Formula; Symmetry; System; Functional; Remark; Smallest-magnitude principal value of the ¹⁹F hyperfine tensor [MHz]; ¹⁹F principal hyperfine coupling constant (intermediate in magnitude) [MHz]; ¹⁹F hyperfine A-tensor eigenvalue with the largest absolute value [MHz]; Core-polarization contribution to the isotropic ¹⁹F hyperfine constant [MHz]
bixbyite yttrium(III) oxide; -; nitrogen–fluorine complex (NO–FO), charge +1, spin 1/2, about C1 symmetry, nucleus: F with 4 Y at 2.33 to 2.53 Å, part of the defect, 2.96 Å from the atom with the most spin; HSE06 hybrid DFT; in a test radical the isotropic part was over 25% off the all-electron value; 3.80; -4.79; -5.89; -0.84
corundum (aluminium oxide); -; fluorine–calcium complex (FO–CaAl), charge +2, spin 1, about C1 symmetry, nucleus: F with 2 Al at 1.84 to 2.01 Å and 1 Ca at 2.10 Å, part of the defect, 5.7 Å from the atom with the most spin; HSE06 hybrid DFT; in a test radical the isotropic part was over 25% off the all-electron value; 0.54; -0.73; -1.77; 0.06
wurtzite GaN; P63mc; As on N's site next to F on N's site, charge +1, spin 1/2, about C1 symmetry, nucleus: F with 3 Ga at 1.99 to 2.29 Å, part of the defect, 2.54 Å from the atom with the most spin; HSE06 hybrid DFT; "this charge is never the stable one; in a test radical the isotropic part was over 25% off the all-electron value"; 867; 870; 1169; -50.3
monoclinic zirconium oxide; P2_1/c; niobium–fluorine complex (NbZr–FO), charge 0, spin 1, on the O site with 3 Zr at a mean 2.09 Å, about C1 symmetry, nucleus: F with 2 Zr at 2.15 to 2.26 Å and 1 Nb at 2.22 Å, part of the defect, 2.22 Å from the atom with the most spin; HSE06 hybrid DFT; in a test radical the isotropic part was over 25% off the all-electron value; -5.34; -18.0; 19.2; -6.98
4H-carborundum; -; fluorine–boron complex (F_i–B_C), 4H polytype, charge -1, spin 1/2, on the quasi-cubic site of C, about Cs symmetry, nucleus: F with 3 Si at 1.88 to 1.93 Å and 1 B at 2.14 Å, part of the defect, 2.14 Å from the atom with the most spin; HSE06 hybrid DFT; "this charge is never the stable one; in a test radical the isotropic part was over 25% off the all-electron value"; 195; 203; 824; -146